Computed values

Task: estimate the DD-RSH-CAM result for Si on Mg's site in wadsleyite (Mg2SiO4) (Imma) (site 8g at 0.25 0.63 0.25) (remark: further charges may be stable).
Answer: (+2/0) thermodynamic transition level above the valence band edge 6.10 eV and (+2/0) thermodynamic transition level below the conduction band edge 2.74 eV

Task: estimate the r2SCAN with HSE06 band edges result for a hydrogen interstitial defect in half-Heusler YNiSb (remark: further charges may be stable).
Answer: (+1/−1) thermodynamic transition level above the valence band edge 0.38 eV and (+1/−1) thermodynamic transition level below the conduction band edge 0.07 eV